•Ga≡As3 defect near the Al₂O₃/In₀.₅Ga₀.₅As(110) interface, 1.2 Å into the In0.5Ga0.5As from interface 1, the upper (110) face of In0.5Ga0.5As against Al2O3, total charge 0, reaction: Ga-H + H2O → Ga-OH + H2; RPBE + transition-state theory with a kT/h prefactor (remark: one path at one site in one model; not checked against measurements); base-10 logarithm of the zero-point-corrected forward rate in s⁻¹ at 125 °C: 4.2; base-10 logarithm of the zero-point-corrected forward rate in s⁻¹ at 400 °C: 8.0